[DD-RSH-CAM] Si2ON2 (space group Cmc21), interstitial Ti (remark: a lower state may be missing; less sure for a partly filled d or f shell; the host's gap may be too wide; the guest may have taken a host atom's site; this method missed its lab check): transition level above valence band (-1/-2) = 6.39 eV, transition level below conduction band (-1/-2) = 1.72 eV
[DFT-HSE06] beta-Ga2O3 (space group C2/m), Li on Ga's site next to Li on Ga's site, in its lowest form at each charge (remark: not checked against measurements): transition level above valence band (0/-1) = 2.07 eV, pressure coefficient of the transition level's height above the valence band (0/-1) = -7 meV/GPa, pressure coefficient of the transition level's depth below the conduction band (0/-1) = 53 meV/GPa